Calculated properties

SrLaAuSTe2 in Cmcm (+1.6% biaxial strain in the (001) plane, other dimensions held) was studied in PBEsol, where its calculated minimum direct band gap equals 0.681 eV.